First-principles data

We ran r2SCAN ΔSCF on r2SCAN+rVV10 geometries on a surface Ti atom (bonded to 8 Si, and to C and Co of the adsorbate; level with the adsorbate-free surface's top heavy atom) beside reacted CoCp(CO)2 (split into C5H5Co (on Si and Ti), CO (on Ti) and CO (on Si and Ti)) on bare, unpassivated (001) surface of the C54 polymorph of TiSi₂ (adsorption density 0.64 nm⁻²) (remark: its lab check passed, but had no case like this; the thin slab distorts; the surface is metastable, as it has a lower form; its calibration, in a metal, may not carry over; other products may be lower) and found that its E_B(Ti 2p3/2) (E_F = 0, calibrated to one experimental line) is 453.63 eV.